Simulation summary

Calculations on an In-for-Sn substitution (next to 1 Ge and 3 Sn) in SnGe<sub>2</sub> [Cm] (1/12 substitution) with HSE06 (remark: doubtful: the average over energy may be far from the value at the Fermi level itself, and can even change the other way) yield a density of states within about 0.4 eV of the Fermi energy of 0.069 states/eV per atom. Calculations on the Hf<sub>3</sub>Ti<sub>2</sub>C<sub>2</sub>N<sub>3</sub>(010) surface [Imm2] (8.9 Å thick layer) with HSE06 (remark: doubtful: it includes the strain energy of another functional's geometry) yield a surface energy per unit area of 1.6 J m-2.